DFT results

Cu (Fm-3m), Cu migration by the vacancy mechanism, path: a nearest-neighbour hop | RPBE (remark: the same calculation in PBEsol missed its lab check) | activation volume for migration (positive when the barrier increases with pressure): 1.9 Å³ | biaxial strain sensitivity of the activation energy for migration, (111) plane, tension positive, signed minimum over orientations: -22 meV/% | strain derivative of the migration barrier for biaxial strain in the (111) plane (tensile positive), maximum over orientations: -16 meV/% | min. dE_m/dε over orientations (uniaxial stress ∥ [100], tensile ε > 0): -51 meV/% | max. dE_m/dε over orientations (uniaxial stress ∥ [100], tensile ε > 0): 22 meV/%
third intermediate in the aqueous cleavage of the Si-N bond of Si(NHSiH3)2F-NHSiH3 (a cluster model of silicon nitride) by water (helped by H2SO4), 3 further explicit waters, etchant at 1 mol/L, its parts already together, associative path; at this point: adduct | B3LYP-D4/C-PCM | d(Si–N) for the bond to the leaving group: 1.962 angstrom